formula	case	method	remark	result
pristine TiN(100)	MoCl5 adsorbed on a full inhibitor layer of imidazole (bound by imidazole → C3H3N2* + ½ H2; 3.9 per nm²), less one molecule per cell,, supercell area of 1.78 nm²	optB88-vdW//r2SCAN+rVV10	not checked against measurements; the inhibitors move aside, over an unknown barrier	molecular ΔE_ads (negative for binding) -4.33 eV
bare Ru(0001)	reaction CoCp2 → C10H9Co* + H* (by C-H scission; CoCp2 = bis(cyclopentadienyl)cobalt) at a full inhibitor layer of acetylacetone (enol) (bound by Hacac → C5H7O2* + ½ H2; 2.5 per nm²), 1.57 nm² cell, gas at 10 Pa	transition-state theory on rev-vdW-DF2//r2SCAN+rVV10	not checked against measurements; an unconfirmed saddle; assumes that the H is carried off; the inhibitors move aside, over an unknown barrier; with estimated vibrations	log10 of the net rate per site in s⁻¹ at 150 °C, for this reaction in the absence of competing ones 0.0; log10 of the net rate per site in s⁻¹ at 250 °C, for this reaction in the absence of competing ones -0.2; log10 of the net rate per site in s⁻¹ at 350 °C, for this reaction in the absence of competing ones -0.2